DFT results

We ran r²SCAN+rVV10 on CoAu₃(NH₃)₆(CN)₆·2H₂O (space group P1̄) and found that its m_e* is 3.20 m₀. When C₁₈H₁₃Br₃N₂O (space group P1̄) is calculated with r²SCAN+rVV10, the m_e* is 6.00 m₀. When SnHg₂Br₂ (space group R3̄m) is calculated with r²SCAN+rVV10, the m_e* is 0.30 m₀. When Na2U3S8 (space group C2/m) is calculated with r²SCAN+rVV10, the m_e* is 0.63 m₀. We ran r²SCAN+rVV10 on C42H24N4 (space group P-1) and found that its m_e* is 1.90 m₀. We ran r²SCAN+rVV10 on CaNaCs₂Cl₅ (space group Cmc2₁) and found that its m_e* is 0.64 m₀. When MgCu₅O₈ (space group F4̄3m) is calculated with r2SCAN, the m_e* is 2.20 m₀. We ran r2SCAN on HfSrSiO₅ (space group C2/c) and found that its m_e* is 0.87 m₀. When MgRb₂Br₄ (space group P2₁/m) is calculated with r²SCAN+rVV10, the m_e* is 0.37 m₀. When CrAgS₂ (space group R3̄m) is calculated with r2SCAN, the m_e* is 0.65 m₀. We ran r2SCAN on EuMgSi2O6 (space group C2/c) and found that its m_e* is 0.43 m₀. We ran r2SCAN on GaBiO₃ (space group P4mm) and found that its m_e* is 0.38 m₀.